| crystal | symmetry | method | result |
|---|---|---|---|
| monoclinic AgMnBr₃ | #12 | DFT-r2SCAN | calculated band gap Eg 2.39 eV |
| monoclinic Mg₄In₃Ga₂ | #12 | DFT-r2SCAN | electronic density of states near the Fermi level (within about 0.4 eV) 0.354 states/eV per atom |